Computed values

ωB97X-D3(BJ) gives gaseous MoO(NH2)⁻ (triplet, anion of: amidooxomolybdenum) a Hirshfeld charge on the Mo atom of -0.17 e, a Hirshfeld charge on the O atom of -0.51 e, a Hirshfeld charge on the amido ligand of -0.32 e, a Hirshfeld spin population on the Mo atom of 2.00, a Hirshfeld spin population on the O atom of -0.02 and a Hirshfeld spin population on the amido ligand of 0.02.
ωB97X-D3(BJ) gives gaseous Mo(CO)3(PH3) (name: tricarbonyl(phosphine)molybdenum) a Hirshfeld charge on the Mo atom of 0.33 e, a least positive Hirshfeld charge on one carbonyl ligand of -0.19 e, a most positive Hirshfeld charge on one carbonyl ligand of -0.12 e and a Hirshfeld charge on the phosphine ligand of 0.16 e.
ωB97X-D3(BJ) gives gaseous Mo(Me-amd)⁺ (quintet, cation of: (N,N'-dimethylacetamidinato)molybdenum) a Hirshfeld charge on the Mo atom of 0.80 e, a Hirshfeld charge on the N,N'-dimethylacetamidinato ligand of 0.20 e, a Hirshfeld spin population on the Mo atom of 3.74 and a Hirshfeld spin population on the N,N'-dimethylacetamidinato ligand of 0.27.
ωB97X-D3(BJ) predicts that gaseous Mo(PMe3)⁻ (sextet, anion of: (trimethylphosphine)molybdenum) has a Hirshfeld charge on the Mo atom of -0.92 e, a Hirshfeld charge on the trimethylphosphine ligand of -0.08 e, a Hirshfeld spin population on the Mo atom of 4.71 and a Hirshfeld spin population on the trimethylphosphine ligand of 0.30.
ωB97X-D3(BJ) predicts that gaseous MoCl2(OEt)⁻ (quintet, anion of: dichloro(ethoxo)molybdenum) has a Hirshfeld charge on the Mo atom of 0.32 e, a least positive Hirshfeld charge on one Cl atom of -0.45 e, a most positive Hirshfeld charge on one Cl atom of -0.43 e, a Hirshfeld charge on the ethoxo ligand of -0.44 e, a Hirshfeld spin population on the Mo atom of 3.56 and a lowest Hirshfeld spin population on one Cl atom of 0.12.
ωB97X-D3(BJ) gives gaseous MoCl3(NMe2)⁺ (doublet, cation of: trichloro(dimethylamido)molybdenum) a Hirshfeld charge on the Mo atom of 0.77 e, a least positive Hirshfeld charge on one Cl atom of -0.04 e, a most positive Hirshfeld charge on one Cl atom of -0.01 e, a Hirshfeld charge on the dimethylamido ligand of 0.33 e, a Hirshfeld spin population on the Mo atom of 0.83 and a lowest Hirshfeld spin population on one Cl atom of 0.06.
ωB97X-D3(BJ) gives gaseous MoCl3(OiPr)⁻ (quartet, anion of: trichloro(isopropoxo)molybdenum) a Hirshfeld charge on the Mo atom of 0.49 e, a least positive Hirshfeld charge on one Cl atom of -0.42 e, a most positive Hirshfeld charge on one Cl atom of -0.35 e, a Hirshfeld charge on the isopropoxo ligand of -0.32 e, a Hirshfeld spin population on the Mo atom of 2.50 and a lowest Hirshfeld spin population on one Cl atom of 0.11.
ωB97X-D3(BJ) predicts that gaseous Mo(dmae) (name: (2-dimethylaminoethoxo)molybdenum) has a Hirshfeld charge on the Mo atom of 0.13 e, a Hirshfeld charge on the 2-dimethylaminoethoxo ligand of -0.13 e, a Hirshfeld spin population on the Mo atom of 4.69 and a Hirshfeld spin population on the 2-dimethylaminoethoxo ligand of 0.31.
ωB97X-D3(BJ) predicts that gaseous Mo(CO)4(NMe3) (name: tetracarbonyl(trimethylamine)molybdenum) has a Hirshfeld charge on the Mo atom of 0.26 e, a least positive Hirshfeld charge on one carbonyl ligand of -0.18 e, a most positive Hirshfeld charge on one carbonyl ligand of -0.09 e and a Hirshfeld charge on the trimethylamine ligand of 0.26 e.
ωB97X-D3(BJ) predicts that gaseous MoOS (name: oxosulfidomolybdenum) has a Hirshfeld charge on the Mo atom of 0.68 e, a Hirshfeld charge on the O atom of -0.34 e, a Hirshfeld charge on the S atom of -0.33 e, a Hirshfeld spin population on the Mo atom of 1.88, a Hirshfeld spin population on the O atom of 0.01 and a Hirshfeld spin population on the S atom of 0.12.
ωB97X-D3(BJ) gives gaseous MoO2Cl2(OMe2)⁻ (doublet, in loosely held pieces, anion of: dichloro(dimethyl ether)dioxomolybdenum) a Hirshfeld charge on the Mo atom of 0.66 e, a Hirshfeld charge on each Cl atom of -0.34 e, a Hirshfeld spin population on the Mo atom of 0.79 and a Hirshfeld spin population on each Cl atom of 0.07.
ωB97X-D3(BJ) gives gaseous MoCl2(PMe3) (name: dichloro(trimethylphosphine)molybdenum) a Hirshfeld charge on the Mo atom of 0.37 e, a Hirshfeld charge on each Cl atom of -0.36 e, a Hirshfeld charge on the trimethylphosphine ligand of 0.35 e, a Hirshfeld spin population on the Mo atom of 3.49, a Hirshfeld spin population on each Cl atom of 0.16 and a Hirshfeld spin population on the trimethylphosphine ligand of 0.18.